r2SCAN + T-matrix and Boltzmann transport run on zinc-blende BP (F-43m), interstitial Ni, charge +1, 1 unpaired electron, no free-carrier scattering, 1e20 defects/cm³ (remark: this method missed its lab check on dopants that give free carriers; leaves out scattering by the defect's spin or reorientation; sensitive to a small gap between the defect's levels) finished: lattice thermal conductivity at 200 K = 237 W/(m K), lattice thermal conductivity at 400 K = 127 W/(m K), lattice thermal conductivity at 600 K = 91.1 W/(m K)